Calculated properties

The removal of one surface atom as GeH2(g) on Si0.5Ge0.5(100)-(2×1) with one H per dimer atom, at an adsorbed HCl amount of 3.3 nm⁻² (simulation cell with a 1.23 nm² cross-section parallel to the surface) was studied in RPBE//r2SCAN+rVV10 (remark: not checked against measurements; a rebuilt layer, which a real surface needn't reach; an upper bound; one random arrangement of the alloy), where its removal energy at the easiest site found, with any ligands taken from the surface equals 1.72 eV.

Within r2SCAN+rVV10, the removal of one surface atom as SiH2(g) on H-adsorbed Si(100) (θ = 10.2 H/nm², clean starting surface: p(2×2), buckled dimers) (simulation cell with a 1.18 nm² cross-section parallel to the surface) (remark: not checked against measurements; a rebuilt layer, which a real surface needn't reach; an upper bound) is found to have a removal energy at the easiest site found, with any ligands taken from the surface of 4.84 eV.

Within HSE06//r2SCAN+rVV10, the removal of one surface atom as SiCl4(g) on α-quartz SiO2(0001) with 9.7 geminal silanols per nm², after replacing 6.3 OH per nm² by Cl (simulation cell with a 1.44 nm² cross-section parallel to the surface) (remark: not checked against measurements; an upper bound) is found to have a removal energy at the easiest site found, with any ligands taken from the surface of 3.42 eV.

The removal of one surface atom as Ru(g) on Br-covered RuAl(110) at a coverage of 1.0 Br atoms/nm², starting from the clean surface (simulation cell with a 1.00 nm² cross-section parallel to the surface) was studied in rev-vdW-DF2//r2SCAN+rVV10 (remark: not checked against measurements; an upper bound; r2SCAN+rVV10's magnetism here may be an artefact), where its removal energy at the easiest site found, with any ligands taken from the surface equals 7.63 eV.

The removal of one surface atom as AsCl3(g) on Cl-covered GaAs(110) at a coverage of 13.3 Cl atoms/nm², starting from the clean surface (simulation cell with a 1.35 nm² cross-section parallel to the surface) was studied in HSE06//r2SCAN+rVV10 (remark: not checked against measurements; a rebuilt layer, which a real surface needn't reach; an upper bound), where its removal energy at the easiest site found, with any ligands taken from the surface equals 0.74 eV.

The removal of one surface atom as TiF4(g) on rearranged form of fluorinated rutile TiO2(110), with terminal F and bridging F, after replacing 0.9 O per nm² by 2 F each (1.15 nm² cell) was studied in r2SCAN+rVV10 (remark: not checked against measurements; an upper bound; sensitive to the slab's thickness), where its removal energy at the easiest site found, with any ligands taken from the surface equals 2.94 eV.

The removal of one surface atom as HfBr4(g) on initially clean m-HfO2(-111) with an adsorbed HBr density of 5.3 × 10¹⁴ cm⁻² (simulation cell with a 1.31 nm² cross-section parallel to the surface) was studied in rev-vdW-DF2//r2SCAN+rVV10 (remark: not checked against measurements; a rebuilt layer, which a real surface needn't reach; an upper bound), where its removal energy at the easiest site found, with any ligands taken from the surface equals 4.80 eV.

The removal of one surface atom as AlF3(g) on initially unpassivated aluminum (100) surface with fluorine adsorbed to an areal density of 3.1 atoms/nm² (simulation cell with a 1.27 nm² cross-section parallel to the surface) was studied in r2SCAN+rVV10 (remark: not checked against measurements; a rebuilt layer, which a real surface needn't reach; an upper bound), where its removal energy at the easiest site found, with any ligands taken from the surface equals 2.37 eV.

The removal of one surface atom as GeBr2(g) on Ge(100) slab with HBr uptake of 3.1 molecules per square nanometre, built from the bare p(2×2) surface with buckled dimers (simulation cell with a 1.28 nm² cross-section parallel to the surface) was studied in RPBE//r2SCAN+rVV10 (remark: not checked against measurements; an upper bound), where its removal energy at the easiest site found, with any ligands taken from the surface equals 2.48 eV.

Within RPBE//r2SCAN+rVV10, the removal of one surface atom as AlCl3(g) on otherwise bare amorphous Al2O3 slab carrying 9.9 adsorbed HCl per nm² (simulation cell with a 1.11 nm² cross-section parallel to the surface) (remark: not checked against measurements; a rebuilt layer, which a real surface needn't reach; an upper bound; one patch of a glass that a learned potential made) is found to have a removal energy at the easiest site found, with any ligands taken from the surface of 1.00 eV.

The removal of one surface atom as GaBr3(g) on otherwise bare amorphous InGaZnO4 slab carrying 3.4 adsorbed HBr per nm² (simulation cell with a 1.16 nm² cross-section parallel to the surface) was studied in rev-vdW-DF2//r2SCAN+rVV10 (remark: not checked against measurements; a rebuilt layer, which a real surface needn't reach; an upper bound; one patch of a glass that a learned potential made), where its removal energy at the easiest site found, with any ligands taken from the surface equals 4.86 eV.

Within RPBE//r2SCAN+rVV10, the removal of one surface atom as CuO(g) on initially unpassivated copper (110) surface with oxygen adsorbed to an areal density of 22.3 atoms/nm² (simulation cell with a 0.72 nm² cross-section parallel to the surface) (remark: not checked against measurements; a rebuilt layer, which a real surface needn't reach; an upper bound; r2SCAN+rVV10's magnetism here may be an artefact) is found to have a removal energy at the easiest site found, with any ligands taken from the surface of 3.80 eV.